First-principles data

GaAl2P3 (space group Cm, no. 8) by rSCAN (remark: doubtful: it includes the strain energy of another functional's geometry) -> ΔE relative to the Imm2 configuration -0.358 meV/atom
Hf2CaBaO6 (space group I4mm, no. 107) by DFT (PBE) -> m_e* 0.59 mₑ